DFT results

r2SCAN+rVV10 run on NaTl2IrCl6 (sodium thallium iridium chloride) [Fm-3m] finished: average Bader volume of Na = 8.2 Å^3, average Bader volume of Tl = 31.1 Å^3, average Bader volume of Ir = 14.4 Å^3, average Bader volume of Cl = 27.1 Å^3
r2SCAN+rVV10 run on MgHgSe2 [Pna21] finished: average Bader volume of Mg = 6.8 Å^3, average Bader volume of Hg = 26.8 Å^3, average Bader volume of Se = 38.1 Å^3
r2SCAN meta-GGA run on intermetallic Y2Ag4Al3 [Fmmm] finished: average Bader volume of Y = 15.9 Å^3, average Bader volume of Ag = 22.7 Å^3, average Bader volume of Al = 16.4 Å^3
r2SCAN meta-GGA run on BaIr5Si3 (barium iridium silicide) [Cmcm] finished: average Bader volume of Ba = 23.3 Å^3, average Bader volume of Ir = 19.8 Å^3, average Bader volume of Si = 10.4 Å^3
r2SCAN meta-GGA run on Cd5(BO3)3Cl [Cm] finished: average Bader volume of Cd = 14.5 Å^3, average Bader volume of B = 1.6 Å^3, average Bader volume of O = 14.0 Å^3, average Bader volume of Cl = 23.3 Å^3
r2SCAN meta-GGA run on Ag7Te [Fm-3m] finished: average Bader volume of Ag = 18.1 Å^3, average Bader volume of Te = 23.1 Å^3
r2SCAN+rVV10 run on C18H12F2O6 [P21/c] finished: average Bader volume of C = 9.5 Å^3, average Bader volume of H = 5.9 Å^3, average Bader volume of O = 15.0 Å^3, average Bader volume of F = 16.0 Å^3
r2SCAN meta-GGA run on Ru(TeO3)2 [P21/c] finished: average Bader volume of Ru = 10.5 Å^3, average Bader volume of Te = 20.5 Å^3, average Bader volume of O = 15.6 Å^3
r2SCAN meta-GGA run on LaMg2H7 [P41212] finished: average Bader volume of La = 19.6 Å^3, average Bader volume of Mg = 5.5 Å^3, average Bader volume of H = 9.3 Å^3
r2SCAN meta-GGA run on intermetallic ScCuZn2 [Cmcm] finished: average Bader volume of Sc = 11.8 Å^3, average Bader volume of Cu = 16.5 Å^3, average Bader volume of Zn = 17.0 Å^3
r2SCAN meta-GGA run on intermetallic LaRhZnIn3 [Pmma] finished: average Bader volume of La = 23.9 Å^3, average Bader volume of Rh = 21.3 Å^3, average Bader volume of Zn = 16.0 Å^3, average Bader volume of In = 23.6 Å^3
r2SCAN meta-GGA run on intermetallic FePd2Pt9 [P4/mmm] finished: average Bader volume of Fe = 9.3 Å^3, average Bader volume of Pd = 13.6 Å^3, average Bader volume of Pt = 16.0 Å^3
r2SCAN meta-GGA run on Ag2Mo3O9(SeO3) [P21/c] finished: average Bader volume of Ag = 18.0 Å^3, average Bader volume of Mo = 9.5 Å^3, average Bader volume of Se = 14.6 Å^3, average Bader volume of O = 14.4 Å^3
r2SCAN meta-GGA run on Sc4Ir2PdZn [R-3m] finished: average Bader volume of Sc = 10.3 Å^3, average Bader volume of Ir = 28.2 Å^3, average Bader volume of Pd = 22.0 Å^3, average Bader volume of Zn = 18.1 Å^3
r2SCAN+U run on Na2SrV3O9 (sodium strontium vanadium oxide) [P21/c] finished: average Bader volume of Na = 9.1 Å^3, average Bader volume of Sr = 15.7 Å^3, average Bader volume of V = 7.5 Å^3, average Bader volume of O = 16.1 Å^3
r2SCAN meta-GGA run on intermetallic Co6NiPd [C2/m] finished: average Bader volume of Co = 10.8 Å^3, average Bader volume of Ni = 11.1 Å^3, average Bader volume of Pd = 15.0 Å^3